| Crystal | System | Method | Remark | log10 A (s⁻¹), reaction from the adsorbed state, 250 °C | log10 k_fwd (k_fwd in s⁻¹, adsorbed reactant) at 250 °C |
|---|---|---|---|---|---|
| amorphous SiO₂ with 4.1 OH per 100 Å² of surface | reaction O-[C4H12NSi]* + Mo(NtBu)2(NMe2)2 → O-Mo(NtBu)2(NMe2)* + [C4H12NSi]NMe2 (Mo(NtBu)2(NMe2)2 = bis(tert-butylimido)bis(dimethylamido)molybdenum) at a full inhibitor layer of bis(dimethylamino)dimethylsilane (bound by SiMe2(NMe2)2 + H* → SiC4H12N* + C2H7N; 2.1 per nm²), less one molecule per cell,, cell footprint 1.45 nm², gas pressure set to 10 Pa | transition-state theory on r²SCAN+rVV10 | not checked against measurements; one patch of a glass that a learned potential made; the reference layer relaxed to a lower form; the slab has a lower form; with estimated vibrations | 7.8 | -7.7 |
| bare W(110) | reaction HfCp2Cl2 → Hf(C5H5)2Cl* + Cl* (HfCp2Cl2 = dichlorobis(cyclopentadienyl)hafnium) at a full inhibitor layer of (dimethylamino)trimethylsilane (bound by SiMe3(NMe2) → SiC5H14N* + ½ H2; 2.0 per nm²), 1.48 nm² cell, gas at 10 Pa | transition-state theory on r²SCAN+rVV10 | not checked against measurements; its electronic state is in doubt; the inhibitors move aside, over an unknown barrier; with estimated vibrations | 12.0 | 1.5 |
| bare Ru(0001) | reaction Ti(NMe2)4 → Ti(NMe2)3* + NMe2* (Ti(NMe2)4 = tetrakis(dimethylamido)titanium) at a full inhibitor layer of aniline (bound by aniline → C6H6N* + ½ H2; 1.9 per nm²), 1.57 nm² cell, gas at 10 Pa | transition-state theory on r²SCAN+rVV10 | not checked against measurements; from a constrained structure, not a true saddle; with estimated vibrations | 8.1 | -3.2 |
| a-Si₃N₄ with an areal density of 4.3 per nm² for NH₂ and 4.3 per nm² for NH | reaction RuO4 → RuO4* (in which the surface's Si-N bond parts) at a full inhibitor layer of acetylacetone (enol) (bound by Hacac + NH2* → C5H7O2* + NH3; 3.4 per nm²), less one molecule per cell,, cell footprint 1.16 nm², gas pressure set to 10 Pa | transition-state theory on r²SCAN+rVV10 | not checked against measurements; from a constrained structure, not a true saddle; its edge-sharing tetrahedra may be unusually reactive; one patch of a glass that a learned potential made; other bonds change too; the slab has a lower form; with estimated vibrations | 12.3 | -28.7 |